Simulation summary

formula & symmetry & system & theory & remark & migration energy at -2% biaxial strain in the (001) plane for the most favorable orientation [eV] \\
\hline
calcium fluoride & #225 & Li–vacancy pair moving on the Ca sublattice, path: the lowest for long-range travel, charge -3 & r2SCAN & the pair may not be bound; a rival form or path lies close; it may have changed its form; not checked against measurements & 1.596 \\
aluminum arsenide & - & Zn–vacancy pair moving on the Al sublattice, path: the lowest for long-range travel, charge -4 & r2SCAN & the pair may not be bound; a rival form or path lies close; it may have changed its form; not checked against measurements & 1.554 \\